DFT results

When Mg7Zn2Al2 [No. 12] is calculated with HSE06 hybrid DFT, the calculated energy gap is 0.0 eV.
When LiBeN(001) [No. 14] (4.7 Å slab) is calculated with HSE06 hybrid DFT, the calculated energy gap is 2.1 eV.
When CaSn2Te3(100) [No. 71] (11.2 Å slab) is calculated with r2SCAN meta-GGA, the calculated energy gap is 0.5 eV.
We ran HSE06 hybrid DFT on YbPd2Si(010) [No. 62] (10.3 Å slab) and found that its calculated energy gap is 0.0 eV.
When a film, in (100) orientation, of Mg2LaZn2 (approximately 9 Å thick, indexed in the ordered unit cell, with Sc on the outermost La sites) is calculated with LDA+SOC, the calculated energy gap is 0.0 eV.
We ran HSE06 hybrid DFT on YScCu(110) [No. 107] (9.4 Å slab) and found that its calculated energy gap is 0.0 eV.
When Au2Ag3Cu2 [No. 65] is calculated with HSE06 hybrid DFT, the calculated energy gap is 0.0 eV.
When Mn2Zr2CGe2 [I4/mmm] is calculated with HSE03, the calculated energy gap is 0.0 eV.
When LaYNiCu [No. 216] is calculated with HSE06 hybrid DFT, the calculated energy gap is 0.0 eV.
When the (010) surface of Sc3In2Se6 [C2/m] (11.5 Å film) is calculated with HSEsol, the calculated energy gap is 0.0 eV.
When the (100) surface of AgCu9 [Cmmm] (5.5 Å film) is calculated with HSE06 hybrid DFT, the calculated energy gap is 0.0 eV.
When MnAuAg(110) [No. 107] (7.1 Å slab) is calculated with DFT-LDA, the calculated energy gap is 0.0 eV.